| Crystal | Case | Functional | Remark | Mean energy of the Sb p level in the conduction band above the valence band edge [eV] | Bottom of the Sb p level in the conduction band (above the valence band edge) [eV] | top of the Sb p level in the conduction band above the valence band edge [eV] | Sb p level filling (conduction band) [%] | Share on Sb of the Sb p level in the conduction band [%] |
|---|---|---|---|---|---|---|---|---|
| MgZnO₂(Pmc21):Sb_Zn 6.25%, 1.3×10²¹ cm⁻³ | long-range-ordered alloy, q = 0 dopant with periodic images, r2SCAN lattice of the undoped host, site point group m, no SOC | LAK on r2SCAN geometries | not checked against measurements; another form is close in energy, and other methods may prefer it | 4.85 | 4.25 | 5.61 | 0.0 | 37 |